{"formula": "InGa₄P₅", "sg": "R3m, #160", "xc": "HSE06", "calculated max. energy gap near EF [eV]": 2.011, "calculated E_gap (HOMO-LUMO) [eV]": 2.011}
{"formula": "Hg₃Zn₅SSe₇", "sg": "Pm, #6", "case": "neutral sulfur self-interstitial (Sᵢ), 32-atom cell", "xc": "HSEsol", "calculated max. energy gap near EF [eV]": 1.167, "calculated E_gap (HOMO-LUMO) [eV]": 1.167}